Formula, Symmetry, System, lab value, Theory, Remark, Result
gallium phosphate (GaPO4), #82, -, -, DFT-PBEsol, without LO-TO splitting, highest phonon wavenumber at q = 0 (without LO–TO splitting) 1034 cm-1
Ca2Rh3Zn, #166, -, -, DFT-PBEsol, -, volume per atom 17.3 A^3/atom
zinc aluminum selenide (ZnAl2Se4), #121, +1% (110) biaxial strain, "unstrained ZnAl2Se4 (phase not stated): band gap = 3.68 eV (single crystal, 10 K, direct, A exciton series limit, E||c, excitonic reflection spectra)", PBEsol+U, -, calculated E_gap 1.95 eV
MgZrIrCo, #216, -, -, DFT-HSE06, -, calculated E_gap 0.00 eV